DFT (r2SCAN) run on WCoGe [Pnma], no spin finished: average volume per atom = 13 Å³ per atom
r2SCAN+rVV10 run on HgPtO2 [C2/m] finished: density = 12.17 g cm⁻³, formation energy ΔEcp relative to the most competing phases = 154 meV/atom, cohesive energy = 3.55 eV/atom